Simulation summary

Calculations on Ag3Ni2RhO6 [C2/m] with r2SCAN+U yield a magnetisation μ0M of 0.17 T and a spin polarization ratio at the Fermi level of 100 %.
Calculations on CuAsTe [Pnma] with r²SCAN yield a CIELAB lightness L* of 69, an a* value of 1, a colour coordinate b* of 0.00 and a CIELAB chroma of 1.